Simulation summary

Crystal, System, Functional, Remark, "Electronic adsorption energy ΔE_ads, exothermic negative [eV]"
"1,5-cyclooctadiene adsorbed on α-cristobalite SiO2(101) with 4.9 single silanols per nm²", "non-dissociative adsorption, θ = 0.61 nm⁻²", r2SCAN+rVV10, this method missed its lab check, -0.76